## Sr2Ni2As2N (C2/m), +1% uniaxial strain along [001]
r2SCAN meta-GGA results
density of states N(E) averaged over approximately EF ± 0.2 eV: 0.580 states/eV per atom
elastic strain energy: 0.661 meV atom⁻¹
axial stress under uniaxial loading (tensile positive): 1.046 GPa

## Ni3Co3Ga2 (#47), under biaxial strain of +2.4% in the (001) plane
DFT (PBEsol) results
density of states N(E) averaged over approximately EF ± 0.2 eV: 1.132 states/eV per atom
spin polarization P close to the Fermi level: -75.23 %
largest atomic spin magnetic moment: 1.449 Bohr magnetons
elastic strain energy: 6.846 meV atom⁻¹
mean in-plane stress (negative in compression): 3.898 GPa

## Sc6PtSe2 (P-62m)
SCAN+rVV10 results
density of states N(E) averaged over approximately EF ± 0.2 eV: 1.088 states/eV per atom

## Sc4Pd3Zn (#123)
r2SCAN meta-GGA results
remark: doubtful
density of states N(E) averaged over approximately EF ± 0.2 eV: 0.586 states/eV per atom

## HfPdMn (#107)
r²SCAN+rVV10 results
remark: not the ground state
density of states N(E) averaged over approximately EF ± 0.2 eV: 0.564 states/eV per atom
average vF: 4.559 10⁵ m/s
spin polarization P close to the Fermi level: -35.61 %
largest atomic spin magnetic moment: 3.849 Bohr magnetons

## Cr6N (P-31m)
r2SCAN meta-GGA results
density of states N(E) averaged over approximately EF ± 0.2 eV: 1.052 states/eV per atom

## Zr2I4BrCl (Pm), at 3 GPa
rev-vdW-DF2 results
density of states N(E) averaged over approximately EF ± 0.2 eV: 0.406 states/eV per atom

## VB (I41/amd), at 10 GPa
r2SCAN meta-GGA results
density of states N(E) averaged over approximately EF ± 0.2 eV: 0.292 states/eV per atom

## CeCu2Si2 (#139)
r2SCAN meta-GGA results
density of states N(E) averaged over approximately EF ± 0.2 eV: 1.048 states/eV per atom

## HfMoS2Te2 (#187)
vdW-DF-cx results
density of states N(E) averaged over approximately EF ± 0.2 eV: 0.545 states/eV per atom

## Fe3C (R-3c), spins up-up-down
DFT-LDA results
density of states N(E) averaged over approximately EF ± 0.2 eV: 1.324 states/eV per atom
spin polarization P close to the Fermi level: 10.22 %
largest atomic spin magnetic moment: 1.371 Bohr magnetons
total energy with respect to the ferromagnetically initialised state: 79.06 meV per Fe atom

## BaCoZnAl (#160)
vdW-DF results
density of states N(E) averaged over approximately EF ± 0.2 eV: 0.809 states/eV per atom
average vF: 3.183 10⁵ m/s

## Y2Al3Si2 (#12), under biaxial strain of -2.4% in the (100) plane
DFT-LDA results
density of states N(E) averaged over approximately EF ± 0.2 eV: 0.298 states/eV per atom

## SrMg2Pd (#63)
DFT-LDA results
density of states N(E) averaged over approximately EF ± 0.2 eV: 0.597 states/eV per atom

## Nb3Se2Te4 (#187)
r²SCAN+rVV10 results
density of states N(E) averaged over approximately EF ± 0.2 eV: 0.997 states/eV per atom

## Y2Ni4AlSi3 (#115)
BEEF-vdW results
density of states N(E) averaged over approximately EF ± 0.2 eV: 0.554 states/eV per atom

## TiIrCuIn (#216), same cell size and shape as ZrIrCuIn
HSE06 hybrid DFT results
density of states N(E) averaged over approximately EF ± 0.2 eV: 0.661 states/eV per atom
average vF: 3.872 10⁵ m/s

## Ta6FeAl2 (#189)
SOGGA results
density of states N(E) averaged over approximately EF ± 0.2 eV: 0.646 states/eV per atom

## Sr2IrGe (#160)
HSE06 hybrid DFT results
density of states N(E) averaged over approximately EF ± 0.2 eV: 0.595 states/eV per atom
Voigt–Reuss–Hill shear modulus: 9.77 GPa
VRH-averaged elastic modulus E: 26.02 GPa
elastic stiffness c11: 78.43 GPa
elastic stiffness c12: 33.78 GPa
elastic stiffness c13: 5.49 GPa

## Pd2CuSn4 (#166), +3% biaxial (11-20) strain at constant perpendicular cell length
r²SCAN+SOC results
density of states N(E) averaged over approximately EF ± 0.2 eV: 0.383 states/eV per atom

## ordered Hf0.5Ti0.5SSe (#164), under biaxial strain of -0.5% in the (0001) plane
r²SCAN+D3(BJ) results
density of states N(E) averaged over approximately EF ± 0.2 eV: 0.205 states/eV per atom
elastic strain energy: 0.653 meV atom⁻¹
mean in-plane stress (negative in compression): -0.800 GPa

## γ-TiAl (P4/mmm), +0.75% uniaxial strain along [110]
DFT (PBEsol) results
density of states N(E) averaged over approximately EF ± 0.2 eV: 0.927 states/eV per atom
average vF: 3.607 10⁵ m/s
elastic strain energy: 0.286 meV atom⁻¹
axial stress under uniaxial loading (tensile positive): 0.912 GPa

## Zr6NiBi2 (#189)
r²SCAN+rVV10 results
density of states N(E) averaged over approximately EF ± 0.2 eV: 0.692 states/eV per atom

## La2Ni4ZnGa3 (P-4m2), -1.2% uniaxial strain along [110]
r2SCAN meta-GGA results
density of states N(E) averaged over approximately EF ± 0.2 eV: 0.769 states/eV per atom
axial stress under uniaxial loading (tensile positive): 0.059 GPa

## YCo2P2 (I4/mmm)
r²SCAN-L results
density of states N(E) averaged over approximately EF ± 0.2 eV: 0.376 states/eV per atom
spin polarization P close to the Fermi level: 6.04 %
largest atomic spin magnetic moment: 0.683 Bohr magnetons

## TaFeGa5 (#123), under biaxial strain of -2.25% in the (001) plane
r2SCAN meta-GGA results
remark: doubtful: the k-mesh, or the interpolation on it, may be too coarse
density of states N(E) averaged over approximately EF ± 0.2 eV: 0.403 states/eV per atom

## TaNb2S3Se3 (P3m1)
rev-vdW-DF2 results
density of states N(E) averaged over approximately EF ± 0.2 eV: 0.598 states/eV per atom

## ZnP2 (zinc diphosphide) (#160), under biaxial strain of -1% in the (11-20) plane
r2SCAN meta-GGA results
density of states N(E) averaged over approximately EF ± 0.2 eV: 0.302 states/eV per atom
average vF: 9.741 10⁵ m/s
elastic strain energy: 1.563 meV atom⁻¹
mean in-plane stress (negative in compression): -1.574 GPa

## Pt3Mn4 (#146), at a pressure of 15 GPa
HSE12s results
remark: not the ground state
density of states N(E) averaged over approximately EF ± 0.2 eV: 0.371 states/eV per atom
spin polarization P close to the Fermi level: -29.76 %
largest atomic spin magnetic moment: 4.422 Bohr magnetons

## FeNi5 (#123), under biaxial strain of +1% in the (001) plane
EV93 results
density of states N(E) averaged over approximately EF ± 0.2 eV: 1.176 states/eV per atom
spin polarization P close to the Fermi level: -72.91 %
largest atomic spin magnetic moment: 2.679 Bohr magnetons

## Zr5TaSiC3 (#156), same cell size and shape as Ti5TaSiC3
DFT-LDA results
density of states N(E) averaged over approximately EF ± 0.2 eV: 0.415 states/eV per atom

## BaNbS3 (Pm-3m), +1% biaxial strain in the (001) plane
HSE12s results
density of states N(E) averaged over approximately EF ± 0.2 eV: 0.236 states/eV per atom
elastic strain energy: 2.842 meV atom⁻¹
mean in-plane stress (negative in compression): 1.949 GPa